With PBEsol on r²SCAN+rVV10 geometries, we obtain for a β-Ga2O3 film (C2/m phase, (100) orientation, free-standing, 6 cation layers) (indexed with a 12.2 × 3.0 × 5.8 Å unit cell, 2×1 lateral cell, unpassivated faces, 2 Mg at Ga sites plus 1 vacant O site per 35 Å² cell, dopants in the innermost layers) (remark: not checked against measurements) a solution energy (taking up rock-salt MgO and giving off β-Ga2O3) of 0.894 eV per Mg and an absolute change on doping in the vacuum-level difference between the two faces of 0.14 eV.
Calculations on Zn on In's site next to interstitial H in bixbyite In2O3 in Ia-3 (on the In site with 6 O neighbours at a mean 2.19 Å, net spin 1 μB at charge +1 and 0 μB at charge 0, in a metastable form at charge 0) with DD-r²SCAN (remark: the host also self-traps holes; such values missed their lab check) yield a vertical optical emission energy, defect to valence band, charge 0 before capture of 0.20 eV and a vertical hole photoionization energy of the defect in charge state +1 of 2.34 eV.
With r²SCAN ΔSCF on r²SCAN+rVV10 geometries, we obtain for a C atom (bonded to H and 2 O) of intact adsorbed HCOOH on HfO2 (amorphous, 6.7 surface F per nm²) (areal coverage of 0.84 per square nanometer) (remark: its lab check passed, but had no case like this; one small patch, and a learned potential made the glass; the surface is metastable, as it has a lower form; at best metastable, as a reacted form is lower; a bond of the surface opens; less sure, as electrons probably drifted into a level that the hole pulls down) a binding energy Eb of the carbon 1s level with respect to the vacuum level of the surface without adsorbates (calibrated to one measured line) of 294.91 eV.
Calculations on an In atom (bonded to 5 O and 1 H; to 5 O without the defect; 2.25 Å from the defect) at an O vacancy with one H 2.9 Å away (charge -1; as H on metal; the missing O was bonded to 2 In, 1 Ga and 1 Zn; the metals nearest to the vacant site are Ga at 1.4 Å, In at 2.0 Å, In at 2.2 Å, Zn at 2.4 Å and Ga at 3.2 Å) in amorphous In-Ga-Zn oxide (In:Ga:Zn = 3:1:1) with HSE06 on r²SCAN geometries (remark: such values missed their lab check, which had only other elements; a learned potential made the glass; the structure isn't a minimum in HSE06; it may ionize in a larger cell; metals trap two of the electrons, and in HSE06 such forms are almost never as stable as charge +1; the sign means little, as η is near 1) yield a ¹¹⁵In NMR quadrupolar coupling parameter C_Q of 258 MHz.
With hybrid DFT (HSE06), we obtain for Sc on Zr's site in monoclinic ZrO2 in P21/c (charge +1, spin 1, about C1 symmetry, nucleus: O with 2 Zr at 2.04 to 2.08 Å and 1 Sc at 2.17 Å, 2.57 Å from the atom with the most spin) (remark: a lower, rearranged state exists) a local p-channel spin population (PAW-sphere projection) of 0.072 electrons.
Calculations on C in an interstitial position (C(i)) in MoN (molybdenum nitride) in No. 62 (most stable site, C replaces N and kicks it off its lattice site, C bonded to 6 Mo, displaced N off-lattice) with DFT (r2SCAN) yield a shortest C-Mo interatomic distance of 2.13 Å and an off-center displacement of C from the vacancy at the nearest ideal N site of 0.07 Å.
With CCSD(T)//ωB97X-D3(BJ), we obtain for the gas-phase dissociative ionization e⁻ + Al(CH2SiMe3)Cl2 → Al(CH2SiMe3)Cl⁺ (rearranged) + Cl + 2 e⁻ (remark: not checked against measurements) a thermochemical threshold at 0 K of 11.42 eV.
Calculations on Zn on Si's site in 3C-SiC in F-43m (net spin 2 μB at charge 0 and 1 μB at charge -1) with DFT (r2SCAN) (remark: this method missed its lab check) yield a (−1/0) charge transition level above the VBM of 0.56 eV and a (−1/0) charge transition level below the CBM of 1.17 eV.
With r²SCAN-D4//ωB97X-D3(BJ), we obtain for the gas-phase dissociative ionization e⁻ + Co(CO)2(NO)(py) → Co(CO)(NO)(py)⁺ + CO + 2 e⁻ (py: pyridine) (remark: not checked against measurements) a thermochemical threshold at 0 K of 8.38 eV.
Calculations on the surface reaction CCCHC(CF2)O* → CCCHC(CF)O* + F* over θ-CuAl2(101) (Al/Cu termination) with rev-vdW-DF2 (remark: this method missed its lab check) yield a barrier height from the adsorbed reactant to the transition state of 0.48 eV.
Calculations on Al randomly substituted for Si in CoSi2 (cobalt silicide) in No. 225 (5.8 defects per 100 lattice sites, i.e. 9% of the Si sublattice) with r²SCAN on PBEsol geometries yield an electronic density of states at the Fermi energy, N(EF) of 0.38 states/(eV atom).
With r²SCAN+rVV10, we obtain for the band of the Si-O stretch of O bonded to Ge and Si (mixed with the Ge-O stretch of O bonded to Ge and Si; one mode per cell) at the reacting site after the step Ge-O-H* + Hf(NMe2)4 → Ge-O-Hf(NMe2)3* + HNMe2 (earlier: GeCl4 binds at O-H and loses Cl as HCl, then H2O replaces the grafted group's Cl with OH, releasing HCl (three times)) on (101) surface of α-cristobalite SiO2 with 4.9 Q³ silanols/nm² (simulation cell of 1.6 nm²) (remark: such values missed their lab check in r2SCAN+rVV10; the product may have lower forms) a harmonic vibrational frequency of 1087 1/cm and a ν̃_harm with H replaced by ²H of 1093 1/cm.